Computed values

Sc₂IrPd [#123] / DFT (r2SCAN) / avg. Bader charge (Sc) 1.62 e / avg. Bader charge (Ir) -1.82 e / avg. Bader charge (Pd) -1.42 e
Ba3Au4Sb2 [C2/m] / r2SCAN+rVV10 / avg. Bader charge (Ba) 1.36 e / avg. Bader charge (Au) -0.74 e / avg. Bader charge (Sb) -0.57 e
CsTl₂BS₃ [#11] / r2SCAN+rVV10 / avg. Bader charge (Cs) 0.81 e / avg. Bader charge (Tl) 0.55 e / avg. Bader charge (B) 1.73 e / avg. Bader charge (S) -1.21 e
RbPaBi2 [R-3m] / r2SCAN+rVV10 / avg. Bader charge (Rb) 0.74 e / avg. Bader charge (Pa) 1.62 e / avg. Bader charge (Bi) -1.18 e
Ti₅Pt [#65] / DFT (r2SCAN) / avg. Bader charge (Ti) 0.49 e / avg. Bader charge (Pt) -2.44 e
YIr₂Si₄ [#62] / DFT (r2SCAN) / avg. Bader charge (Y) 1.67 e / avg. Bader charge (Ir) -2.11 e / avg. Bader charge (Si) 0.64 e
Rb₃Sb₂I₆Cl₃ [#164] / r2SCAN+rVV10 / avg. Bader charge (Rb) 0.88 e / avg. Bader charge (Sb) 1.23 e / avg. Bader charge (I) -0.49 e / avg. Bader charge (Cl) -0.73 e
Ba₂Pt₆GaAs [#166] / DFT (r2SCAN) / avg. Bader charge (Ba) 1.39 e / avg. Bader charge (Pt) -0.60 e / avg. Bader charge (Ga) 0.73 e / avg. Bader charge (As) 0.11 e
V₂Rh₃Pd [#65] / DFT (r2SCAN) / avg. Bader charge (V) 1.18 e / avg. Bader charge (Rh) -0.64 e / avg. Bader charge (Pd) -0.44 e
TlSrYCl6 [P-31c] / r2SCAN+rVV10 / avg. Bader charge (Tl) 0.79 e / avg. Bader charge (Sr) 1.63 e / avg. Bader charge (Y) 2.18 e / avg. Bader charge (Cl) -0.77 e
SrMgBe₂H₈ [#147] / DFT (r2SCAN) / avg. Bader charge (Sr) 1.58 e / avg. Bader charge (Mg) 1.70 e / avg. Bader charge (Be) 1.63 e / avg. Bader charge (H) -0.82 e
NbAgZn₂ [#123] / DFT (r2SCAN) / avg. Bader charge (Nb) 0.57 e / avg. Bader charge (Ag) -0.26 e / avg. Bader charge (Zn) -0.15 e
BaLaGaO₄ [#11] / DFT (r2SCAN) / avg. Bader charge (Ba) 1.61 e / avg. Bader charge (La) 2.11 e / avg. Bader charge (Ga) 1.80 e / avg. Bader charge (O) -1.38 e
Ba3PoO6 [P21/c] / DFT (r2SCAN) / avg. Bader charge (Ba) 1.59 e / avg. Bader charge (Po) 2.96 e / avg. Bader charge (O) -1.29 e
Tb₅Pd₂In₄ [#55] / DFT (r2SCAN) / avg. Bader charge (Tb) 1.39 e / avg. Bader charge (Pd) -1.50 e / avg. Bader charge (In) -0.99 e
Rb₂ZnNiF₆ [#225] / r2SCAN+U / avg. Bader charge (Rb) 0.90 e / avg. Bader charge (Zn) 1.52 e / avg. Bader charge (Ni) 1.49 e / avg. Bader charge (F) -0.80 e